Relaxed structures from a DFT study of the aqueous cleavage of the Ga-O bond of Ga(OH)2(H2O)-OGa(OH)2(H2O) (a cluster model of Ga2O3) by HO2⁻ (keeping its O-O bond); 3 further explicit waters

They can include metastable forms and fragments. Learned potentials proposed many of the starting structures.

An intermediate (2 Ga, 15 H and 12 O atoms, charge -1, singlet), relaxed in B3LYP-D4 in a continuum of water:
29
pbc="F F F"
O -0.802 -1.355 -1.672
Ga -1.589 -0.64 -0.019
O -2.512 -2.014 0.779
O -2.697 0.737 -0.577
O -0.188 0.022 0.957
Ga 1.001 1.252 0.252
O 2.372 0.467 -0.741
O 1.639 2.341 1.605
O 1.624 -2.101 -1.051
O 0.136 2.254 -1.126
O -1.084 2.865 -0.615
O -0.493 0.737 -3.215
O 1.079 -2.223 1.697
O -0.691 0.992 3.405
H -0.675 -0.609 -2.344
H -1.911 -2.608 1.253
H 3.237 0.591 -0.324
H -3.159 0.541 -1.405
H 0.274 0.7 -3.806
H 1.097 2.202 2.399
H 0.131 -1.711 -1.48
H 1.995 -1.178 -0.991
H -1.739 2.107 -0.647
H -0.545 0.587 2.506
H -0.233 1.361 -2.477
H 1.866 -2.002 2.217
H 0.637 -1.348 1.503
H 1.504 -2.342 -0.104
H -0.272 0.375 4.022
